Calculated properties

Task: estimate the DFT (r2SCAN) result for Sn₃Nb₄Sc₂C₃ (C2/c).
Answer: bare plasma frequency ωpl 3.30 eV, vF,rms 3.91 ×10⁵ m/s, bulk resistivity × electron mean free path 19.7 ×10⁻¹⁶ Ω m², ωp,min 2.05 eV, largest intraband plasma frequency 3.78 eV and ρλ product along the best axis 15.7 ×10⁻¹⁶ Ω m²

Q: What does DFT (r2SCAN) give for Ga₄Ir₅Mn (P4/mmm)?
A: The Mn-site Vzz is 1.79 ×10²¹ V/m², the EFG asymmetry parameter η at the Mn site is 0.00, the Mn quadrupolar coupling constant CQ (absolute value) is 14.3 MHz and the highest pure quadrupole resonance frequency of manganese is 4.28 MHz.

Q: What does DFT (r2SCAN) give for WVAsP (Pmn2₁)?
A: The Bader volume averaged over V sites is 9.8 Å3, the Bader volume averaged over W sites is 14.9 Å3, the Bader volume averaged over As sites is 18.5 Å3 and the Bader volume averaged over P sites is 16.8 Å3.

Q: What does DFT (r2SCAN) give for Pt₂FeZr₆ (Amm2)?
A: The elastic stiffness constant C11 is 177 GPa, the elastic stiffness constant C12 is 103 GPa, the elastic stiffness constant C13 is 118 GPa, the elastic stiffness constant C22 is 180 GPa, the elastic stiffness constant C23 is 109 GPa and the elastic stiffness constant C33 is 196 GPa.

Q: What does r2SCAN+rVV10 shifted to the HSE06 gap give for HI₃O₈ (P2₁/c)?
A: The direct absorption onset at α = 1 μm⁻¹ is 3.80 eV, the calculated absorption onset relative to the band gap is 0.07 eV, the direct absorption onset at α = 10 μm⁻¹ is 4.44 eV, the α at 589 nm (direct transitions only) is 0.00 per μm and the theoretical maximum power conversion efficiency of a 0.5 μm thick solar cell from direct absorption is 0.3 %.

Q: What does r2SCAN+rVV10 give for NiNb₂Se₄S₂ (C2/m)?
A: The G is 20.1 GPa, the elastic modulus (E) is 52.0 GPa, the ν is 0.29, the ρ is 5.48 g/cm^3, the bulk modulus under hydrostatic loading is 31.7 GPa and the universal elastic anisotropy (AU) is 6.0.

Q: What does r2SCAN+rVV10 give for InLaBa₃Se₆ (R3̄c)?
A: The Bader volume averaged over Ba sites is 27.4 Å3, the Bader volume averaged over La sites is 23.1 Å3, the Bader volume averaged over In sites is 16.4 Å3 and the Bader volume averaged over Se sites is 35.7 Å3.

Task: estimate the DFT (r2SCAN) result for Sn₃PtLa₂ (Pmm2).
Answer: volume 27.9 Å³ per atom